Calculated properties

Q: What does r²SCAN give for Mg2Ni2Si3 [C2/m] (+2% uniaxial strain along [100])?
A: The DOS within ~0.2 eV of E_F is 0.283 states/eV per atom, the E(ε) − E(0) is 2.994 meV/atom and the uniaxial stress (+ tensile, − compressive) is 3.430 GPa.

Task: estimate the PET-OMat-S (machine-learned potential) result for MgAg2SiSSe3 [Cm] (remark: without LO-TO splitting).
Answer: highest phonon wavenumber at q = 0 (without LO–TO splitting) 447 cm⁻¹

Task: estimate the r²SCAN result for ScNi2Cd [Fm-3m] (on the lattice of ScPd2Cd).
Answer: calculated band gap E_g 0.0 eV

Q: What does r²SCAN give for AgSnBi2Te4 [P2/m] (at 8 GPa)?
A: The DOS within ~0.2 eV of E_F is 0.377 states/eV per atom.

Task: estimate the LDA result for MgIrRuNiC [Pmmm].
Answer: DOS within ~0.2 eV of E_F 0.827 states/eV per atom, polycrystalline shear modulus in the Voigt-Reuss-Hill approximation 116.5 GPa, modulus of elasticity (Hill average) 301.4 GPa, VRH Poisson's ratio 0.293, aggregate compressional wave velocity V_P 6.119 km/s and shear sound speed (polycrystalline) 3.309 km/s

Task: estimate the r²SCAN result for Hg2Cd3S4Te [R3m].
Answer: a 4.263 Å, lattice constant c 52.34 Å, ρ 6.013 g/cm^3, avg. NN distance r_NN 2.577 Å, shortest Hg–neighbor distance in the first coordination shell 2.541 Å and largest Hg–ligand distance in the first coordination shell 2.839 Å

Task: estimate the r²SCAN result for Hg2PoTe [P4/mmm] (+3% uniaxial strain along [110]).
Answer: a 4.418 Å, lattice constant c 6.114 Å, ρ 10.27 g/cm^3, avg. NN distance r_NN 3.057 Å, shortest Po–neighbor distance in the first coordination shell 3.057 Å and largest Po–ligand distance in the first coordination shell 3.184 Å

Task: estimate the HSE12s result for C4OS5 [Pc] (at 2 GPa).
Answer: average electron effective mass 1.34 m_e

Q: What does WC give for Be5Fe [F-43m]?
A: The magnetization M is 0.2 μ_B/atom.

Task: estimate the GGA-PBEsol result for RuRh2Ga3 [P4/mmm].
Answer: DOS within ~0.2 eV of E_F 0.305 states/eV per atom

Task: estimate the LDA result for cubic antiperovskite Sr3SiO [Pm-3m].
Answer: formation enthalpy -1.5 eV atom⁻¹

Task: estimate the r²SCAN result for calcite-type MnCO3 (-1% uniaxial strain along [0001]) (remark: doubtful).
Answer: direction-averaged hole mass m_h (harmonic mean) 3.474 m_e

Q: What does GGA-PBEsol give for Gd6GeTe3Se2 [C2/m] (remark: not the ground state; without LO-TO splitting)?
A: The highest phonon wavenumber at q = 0 (without LO–TO splitting) is 190 cm⁻¹.

Q: What does RS-DDH+SOC give for CsGeBiI6 [P-31c]?
A: The calculated band gap E_g is 2.8 eV.

Task: estimate the rev-vdW-DF2 result for VSn3Se8 [P-3m1] (-2.25% biaxial strain in the (0001) plane).
Answer: magnetization M 0.1 μ_B/atom

Q: What does TPSS give for RaAs2O6 [P-31m] (remark: doubtful: it includes the strain energy of another functional's geometry)?
A: The formation enthalpy is -1.7 eV atom⁻¹.

Task: estimate the r²SCAN result for Ca2LaInSi [I4mm] (-1.5% biaxial strain in the (001) plane, other dimensions held).
Answer: avg. NN distance r_NN 2.937 Å, shortest In–neighbor distance in the first coordination shell 2.602 Å and largest In–ligand distance in the first coordination shell 2.602 Å

Q: What does LDA give for PSeCl [P2_1/m]?
A: The lowest optical-branch frequency at the BZ center (negative for an imaginary mode) is 64.96 cm⁻¹, the E_onset (α = 10 μm⁻¹) is 1.630 eV, the reflectivity at 589 nm is 40.14 %, the optical constant n at 589 nm is 4.174, the imaginary refractive index (589 nm) is 1.060 and the optical constant n at 193 nm is 1.168.

Q: What does GGA-PBEsol give for Zr3NbTi2Ge4 [Amm2]?
A: The DOS within ~0.2 eV of E_F is 0.835 states/eV per atom.

Q: What does rev-vdW-DF2 give for Se2S [P2_1] (at 2 GPa)?
A: The calculated smallest valence-to-conduction band gap at the same k-point is 1.228 eV.

Q: What does HSE06 give for LuNiP2 [P4/nmm]?
A: The volume per atom is 16 Å^3/atom.

Task: estimate the GGA-PBEsol result for BeLi2GeSe4 [Ama2].
Answer: volume per atom 22 Å^3/atom

Q: What does GGA-PBEsol give for Mn5FePt2Ni8 [P-1] (-3% biaxial strain in the (001) plane) (remark: doubtful)?
A: The volume per atom is 11 Å^3/atom.

Q: What does MACE-MPA-0 (machine-learned potential) give for Ba3GeTe4 [P4/mmm]?
A: The bulk modulus B_0 is 32 GPa.

Task: estimate the r²SCAN result for Mo3Ni5 [Pmm2].
Answer: DOS within ~0.2 eV of E_F 1.102 states/eV per atom

Task: estimate the SOGGA result for AlB6As7 [R3].
Answer: formation enthalpy 0.0 eV atom⁻¹

Q: What does GGA-PBEsol give for Sc5SeS4 [Immm] (-1.5% uniaxial strain along [100])?
A: The volume per atom is 17 Å^3/atom.

Q: What does r²SCAN give for KMn3O6 [C2/m]?
A: The magnetization M is 0.8 μ_B/atom.

Q: What does LDA give for BaZn2Al [Cmcm] (remark: doubtful: it includes the strain energy of another functional's geometry)?
A: The formation enthalpy is -0.1 eV atom⁻¹.

Task: estimate the GGA-PBEsol result for Ca3SeO6 [R-3].
Answer: lowest optical-branch frequency at the BZ center (negative for an imaginary mode) 130.7 cm⁻¹

Q: What does optB88-vdW give for Y2Pd2O5 [P4_2/m] (remark: doubtful: it includes the strain energy of another functional's geometry)?
A: The formation enthalpy is -2.6 eV atom⁻¹.

Task: estimate the HSE06 result for KNaSr2Cl6 [R3] (+2.25% uniaxial strain along [11-20]).
Answer: calculated smallest valence-to-conduction band gap at the same k-point 6.602 eV, E(ε) − E(0) 0.933 meV/atom and uniaxial stress (+ tensile, − compressive) 0.480 GPa